HSE06 on r2SCAN geometries run on low-density a-InGaZnO4 (ρ = 4.75 g/cm³), In atom (bonded to 5 O; 3.38 Å from the defect) at an O vacancy holding one H (charge +1; as H on metal; the missing O was bonded to 2 In and 1 Ga; nearest metals Ga at 1.8 Å, In at 2.3 Å, In at 2.4 Å, Ga at 3.3 Å and Zn at 3.4 Å) (remark: such values missed their lab check, which had only other elements; a learned potential made the glass) finished: ¹¹⁵In quadrupole coupling C_Q (eQV_zz/h) = 171 MHz